Calculated properties

At the r2SCAN+rVV10 level, ZnS2 (zinc disulfide) (P63/mmc, #194) shows a net moment of 0.00 μB per atom. According to r²SCAN, YPd4Ga3 (P63/mmc) has a net moment of 0.00 μB per atom. At the r²SCAN level, Zr2SbO6 (Cc, #9) shows a net moment of 0.00 μB per atom. At the r2SCAN+U level, V3Mn2O8 (P63, #173) shows a net moment of 1.00 μB per atom. According to r2SCAN+rVV10, MgGe2Se5 (I-42d, #122) has a net moment of 0.00 μB per atom. According to r²SCAN, NbPdO4 (Pc, #7) (remark: the magnetic order is undecided) has a net moment of 0.01 μB per atom. At the r2SCAN+U level, Ga2PtCoO6 (P-1, #2) shows a net moment of 0.00 μB per atom. According to r²SCAN, orthorhombic perovskite strontium molybdenum trioxide (Imma, #74) has a net moment of 0.00 μB per atom. At the PBEsol level, Al20In6WSc27 (Pm-3m, #221) shows a net moment of 0.00 μB per atom. According to r²SCAN, Ti7NiN8 (Fm-3m, #225) (remark: the magnetic order is undecided) has a net moment of 0.17 μB per atom. At the r2SCAN+U level, PdFeTeO6 (P312, #149) shows a net moment of 0.00 μB per atom. At the r²SCAN level, FeNaS2 (I-42d, #122) shows a net moment of 0.00 μB per atom.